Calculated properties

Calculations on a surface Ge atom (bonded to 3 Ge, and to Ti of the adsorbate; 0.3 Å below the adsorbate-free surface's top heavy atom) beside intact adsorbed Ti(NMe2)4 on bare Ge(100), with buckled dimers (p(2×2)) (coverage 0.78 per nm²) with r2SCAN+rVV10 yield a smallest bonded Ge–Ge distance of 2.44 Å, an upper end of the Ge–Ge bond-length range of 2.49 Å and a bond length between surface Ge and adsorbate Ti of 2.82 Å.